Calculated properties

crystal, space group, case, functional, remark, result
MnNi2Ga3, P4/mmm, on the lattice of MnNi2Al3, DFT (PBEsol), -, net magnetic moment 0.00 μB per atom
HfAgSiAs, P4/nmm, on the lattice of HfCuSiAs, SOGGA, -, density of states within about 0.2 eV of the Fermi level 0.219 states/eV per atom
La2Pd3PtAgGa3, Cm, "biaxial ε∥ = -1%, (001) plane", HSE06 hybrid DFT, -, density of states within about 0.4 eV of the Fermi level 0.402 states/eV per atom
H8NC3Cl, P21/c, "ε_[010] = -1.2%, uniaxial", DFT (PBEsol), -, static dielectric constant 4.1
Nb3TiB2Sn2, P3m1, -, r2SCAN meta-GGA, -, bulk modulus 150 GPa
CH6F6N3As, R-3m, under an applied pressure of 6 GPa, r2SCAN+rVV10, -, volume 7.8 Å³ per atom
FeNiF6, R-3, with the lattice vectors of FePdF6, DFT-LDA, "doubtful: the cells may be in different spin or electronic states, so their differences needn't come from the stated change", net magnetic moment 0.71 μB per atom
MgLa2O4, Cmce, with the lattice vectors of MgIn2O4, r2SCAN meta-GGA, doubtful, hole mass (harmonic mean over directions) 1.429 m_e
Ta2W4Mo, R-3m, "uniaxial ε_[0001] = +2.4%, ε⊥ = 0", r2SCAN meta-GGA, -, theoretical band gap 0.00 eV
Co8Al, I4/mmm, -, PET-OMat-S (machine-learned potential), -, bulk modulus 165 GPa
Lu3O4Br, P4/mmm, -, MACE-MPA-0 (machine-learned potential), doubtful: the cell is unstable against strain in DFT, elastic constant C11 206.3 GPa; elastic constant C12 68.87 GPa; elastic constant C13 29.80 GPa; elastic constant C33 158.8 GPa; elastic constant C44 -28.93 GPa
RhCo2Ni, Pmm2, "+1.5% biaxial strain in the (001) plane, other dimensions held", DFT (PBEsol), -, mean distance to the nearest neighbour 2.499 Å; shortest distance from Co to its first shell of neighbours 2.473 Å; longest distance from Co to its first shell of neighbours 2.621 Å